compound  symmetry  method  result  measured
rock-salt scandium antimonide  -  r²SCAN  density 5.43 g/cm3; density of states at the Fermi level 0.14 per eV per atom  -
wurtzite gallium arsenide  -  r²SCAN+rVV10  density 5.34 g/cm3; ΔE vs. competing phases 12 meV per atom; atomisation energy per atom 3.48 eV atom⁻¹  GaAs (F-43m): cohesive energy = 156 kcal/mol; GaAs (cubic, F-43m): density = 5.307 g/cm³ (single crystal)
LiLu(CN2)2  C2/m  r²SCAN  density 4.41 g/cm3; ΔE vs. competing phases 5 meV per atom  -
Na2Li7As3  P4/mmm  r²SCAN  density 2.82 g/cm3; ΔE vs. competing phases 29 meV per atom; atomisation energy per atom 2.55 eV atom⁻¹  -
orthorhombic magnesium arsenide  Pbcn, orthorhombic  r²SCAN  density 3.33 g/cm3; ΔE vs. competing phases 61 meV per atom; atomisation energy per atom 2.91 eV atom⁻¹  Mg3As2 (cubic, Ia-3): density = 3.148 g/cm³ (298 K)
orthorhombic Ca2YOF5  Imm2, orthorhombic  r²SCAN  density 3.88 g/cm3; atomisation energy per atom 5.92 eV atom⁻¹  -
orthorhombic OsBeGe  Fdd2, orthorhombic  r²SCAN  density 12.31 g/cm3; ΔE vs. competing phases 13 meV per atom; atomisation energy per atom 5.42 eV atom⁻¹  -
cubic Sc3TcOs4  Im-3m, cubic  GGA-PBEsol  density 13.39 g/cm3; density of states at the Fermi level 0.42 per eV per atom  -
cubic perovskite thallium manganese chloride  Pm-3m, cubic  r²SCAN+U+rVV10  density 4.89 g/cm3; ΔE vs. competing phases 16 meV per atom  TlMnCl3 (phase not stated): density = 4.76 g/cm³ (immersion in toluene)
tetragonal ZnBeI4  I-4, tetragonal  r²SCAN+rVV10  density 4.72 g/cm3; ΔE vs. competing phases 2 meV per atom; atomisation energy per atom 2.56 eV atom⁻¹  -
monoclinic Ba3ZrO5  C2/c, monoclinic  r²SCAN  density 5.94 g/cm3; atomisation energy per atom 6.08 eV atom⁻¹  -
orthorhombic silver perrhenate  Pnma, orthorhombic  r²SCAN+rVV10  density 6.82 g/cm3; ΔE vs. competing phases 33 meV per atom; atomisation energy per atom 5.15 eV atom⁻¹  AgReO4 (I41/a): density = 7.05 g/cm³ (298 K)
hexagonal NaCaPt2P2  P-6m2, hexagonal  r²SCAN+rVV10  density 7.28 g/cm3; ΔE vs. competing phases 73 meV per atom; atomisation energy per atom 4.68 eV atom⁻¹; density of states at the Fermi level 0.54 per eV per atom  -
tetragonal LaYAg2  P4/mmm, tetragonal  r²SCAN  density 7.18 g/cm3; ΔE vs. competing phases 6 meV per atom; atomisation energy per atom 3.74 eV atom⁻¹; density of states at the Fermi level 0.69 per eV per atom  -
trigonal LaThBe2Si2  P-3m1, trigonal  r²SCAN  density 6.22 g/cm3; ΔE vs. competing phases -3 meV per atom; atomisation energy per atom 5.12 eV atom⁻¹; density of states at the Fermi level 0.44 per eV per atom  -
monoclinic KBiO2  C2/c, monoclinic  r²SCAN+rVV10  density 6.31 g/cm3; ΔE vs. competing phases -46 meV per atom; atomisation energy per atom 3.84 eV atom⁻¹  -